Task: estimate the r2SCAN ΔSCF on r2SCAN+rVV10 geometries result for a C atom (bonded to 3 H and C; one of 2 alike) of intact adsorbed ZnEt2 on NiSi(010) (clean surface, Pnma indexing, b = shortest axis) (coverage 0.44 per nm²) (remark: its lab check passed, but had no case like this; the thin slab distorts; the surface is metastable, as it has a lower form; at best metastable, as a reacted form is lower).
Answer: core-level C 1s binding energy (from the Fermi level, calibrated to one measured line) 284.05 eV

Q: What does PBEsol ΔSCF on HSE06 geometries give for an O atom (bonded to 2 Si at 1.61 to 1.63 Å with an angle of 150°; 2.5 Å from the defect's centre; 0.2 Å into the amorphous SiO2 from the interface) at interstitial H (charge +1; 1.3 Å into the Si from the interface) in a stack of Si(110)–SiO₂ interface (remark: atoms' shifts narrowly missed their lab check; one small model of the interface)?
A: The core-level O 1s binding-energy shift (relative to the mean line inside the amorphous SiO2 without the defect) is -0.24 eV, the initial-state part of the O 1s shift (relative to the mean line inside the amorphous SiO2 without the defect) is 0.84 eV and the final-state (screening) part of the O 1s shift (relative to the mean line inside the amorphous SiO2 without the defect) is -1.08 eV.

Q: What does harmonic transition-state theory on optB88-vdW//rev-vdW-DF2 give for the decomposition of surface-bound Si₂H₆ to surface-bound SiH₃SiH₂ and H on Si-terminated IrSi(011) (b < a < c) bearing an Cl precoverage of 8.9 per nm² (1.57 nm² cell) (remark: the same calculation in rev-vdW-DF2 missed its lab check on clean surfaces' barriers)?
A: The log10 of the forward rate constant in s⁻¹ (200 °C) is 2.0, the log10 of the forward rate constant in s⁻¹ (300 °C) is 3.3, the log10 of the forward rate constant in s⁻¹ (400 °C) is 4.3, the log10 of the backward rate constant in s⁻¹ (300 °C, per site at unit coverages) is -3.7 and the log10 of the reaction probability per collision from the gas (300 °C, if the layer doesn't block it) is -8.0.

Q: What does r2SCAN+rVV10 give for C₂H₄ adsorbate on a clean MgO(100) substrate (coverage 0.71 per nm², intact)?
A: The adsorption energy (negative if bound) is -0.32 eV.

Task: estimate the rev-vdW-DF2 result for the band of the rock of CH3 bonded to Al (mixed with the Al-C stretch of CH3 bonded to Al; 2 modes per cell) at the reacting site before the step Cl* + AlMe2* → AlMe2Cl (earlier: AlMe2Cl monomer dissociates at its bond to Cl) on adsorbate-free Ir(111) (1.0 nm² cell) (remark: such values missed their lab check in r2SCAN+rVV10).
Answer: harmonic wavenumber (intensity-weighted mean) 645 cm-1

Task: estimate the r2SCAN ΔSCF result for a nearest-neighbor C_O–Ta_Hf pair in ordered Hf₀.₅Zr₀.₅O₂ (Pc, monoclinic) (polar orthorhombic phase, Hf and Zr in alternate (001) planes, charge -1, on the O site with 2 Hf at 2.12 to 2.24 Å and 2 Zr at 2.15 to 2.26 Å, atom: Hf with 6 O at 2.12 to 2.27 Å and 1 C at 2.22 Å, 2.2 Å from the defect) (remark: such values missed their lab check, which had only other elements; the frozen core may make Hf's shifts 10 to 20% too large).
Answer: core-level Hf 4f binding-energy shift (relative to the perfect crystal) -0.68 eV, initial-state part of the Hf 4f shift (relative to the perfect crystal) -0.46 eV and final-state (screening) part of the Hf 4f shift (relative to the perfect crystal) -0.22 eV

Q: What does r2SCAN+rVV10 give for a Pca2_1 ZrO₂ (011) slab in vacuum (8 cation layers) (polar axis c, at -3% biaxial strain, bare) (remark: not checked against measurements; it may have no barrier to the lower form; only metastable; the k-mesh can miss a band edge)?
A: The electron affinity (from the bulk band edge, polarization's positive face) is 2.03 eV and the electron affinity (from the bulk band edge, polarization's negative face) is 3.31 eV.

Task: estimate the HSE06 hybrid DFT result for interstitial O near the Si₂N₂O/Si(001) interface (0.3 Å into the Si from interface 2, bonded to 2 Si at charge 0, bonded to 2 Si at charge -2) (remark: one site in one model; a metastable level; its rebonding leaves an atom further out short of a bond; the defect moves or rebonds away from this site; this method missed its lab check; includes rebonding).
Answer: vertical level above valence band of Si (charge -1 to -2) 0.81 eV, relaxation energy after the vertical transition (charge -1 to -2) 0.37 eV and mass-weighted displacement ΔQ between the charge states (-1/-2) 2.2 amu^½ Å

Q: What does DD-r2SCAN give for a nearest-neighbor Al_C–V_C pair in diamond (C) (net spin 2 μB at charge -1 and 1 μB at charge -2)?
A: The mass-weighted displacement ΔQ between the charge states (-1/-2) is 0.60 amu^½ Å and the largest displacement of an atom between the charge states (-1/-2) is 0.10 Å.

Task: estimate the r2SCAN meta-GGA result for a Zn atom (bonded to 4 O; 3.21 Å from the defect) at interstitial H (charge -1; as a hydroxyl; nearest metals Ga at 2.3 Å, Ga at 2.4 Å, Ga at 2.4 Å, Zn at 2.7 Å and Ga at 3.1 Å) in amorphous gallium-zinc oxide (5:1 Ga:Zn) (remark: not checked against measurements; a learned potential made the glass; metals trap two of the electrons; includes a lasting rearrangement of the glass; without the cell's charged background, about 0.2 eV higher per unit of positive charge; with the core hole its sign may differ).
Answer: initial-state Zn 1s binding-energy shift (relative to its element's mean in the defect-free film) -0.31 eV and initial-state Zn 1s binding-energy shift (relative to the same atom without the defect) 0.18 eV

Q: What does r2SCAN meta-GGA give for Si substituting for Hf near the a-HfO₂/a-SiO₂ interface (0.3 Å into the amorphous HfO2 from interface 2, at a site bonded to 7 O) (remark: one site in one model; involves a charge at which the stack's own anions bond to each other; not converged with the cell's size; the same calculation in HSE06 missed its lab check)?
A: The effective correlation energy U (charge +1) is -0.57 eV.

Q: What does r2SCAN on r2SCAN+rVV10 geometries give for an F atom (in C4HF6; bonded to C; F-C 1.30 Å; one of 2 alike) of reacted hexafluorobutadiene (turned into C4HF6 (with H from the slab, on Hf and O)) on (001)-oriented monoclinic HfO₂ after surface hydroxylation (7.6 × 10¹⁴ OH/cm² in bridging sites) (coverage 0.95 per nm²) (remark: other products may be lower)?
A: The Bader charge of F (ground state) is -0.64 e, the Bader charge of F (with the core hole, counting its charge) is 0.08 e and the adsorbate's gain of Bader electrons with the core hole (which overstates the charge transfer) is 0.14.